thermal AB-cycle ALD of Mo5Si3 (A = MoCl5, B = SiH4) on Si-terminated Mo5Si3(110), doses: 10 Pa for 2 s then 100 Pa for 10 s, with 5 s purges by a mean-field microkinetic model on optB88-vdW//rev-vdW-DF2 (worse than guessing on published processes) (remark: this model missed its lab check; some by-products' volatility is assumed; no growth of Mo5Si3; that may be false, as this functional puts deposition too far uphill; the amount may depend on the film's assumed reach) → net Mo loading per cycle at T = 200 °C 0.00 atoms/nm², net Si loading per cycle at T = 200 °C 0.00 atoms/nm², net Mo loading per cycle at T = 300 °C 0.00 atoms/nm², net Si loading per cycle at T = 300 °C 0.00 atoms/nm², net Mo loading per cycle at T = 400 °C 0.00 atoms/nm², net Si loading per cycle at T = 400 °C 0.00 atoms/nm²
fully oxygen-covered TiN(111), with the O adatoms extending the N sublattice and a third of them carrying H, C atom (in C2H6Al; bonded to 3 H and Al; C-Al 1.95 Å) of the adsorbed product of the step O-H* + AlMe3 → O-AlMe2* + CH4, surface coverage 1.08 nm⁻² by r2SCAN+rVV10 (remark: an idealized termination; the product may have lower forms) → internuclear distance of the carbon-hydrogen bond 1.09 Å, height along the surface normal, measured from the adsorbate-free slab's topmost heavy atom 2.5 Å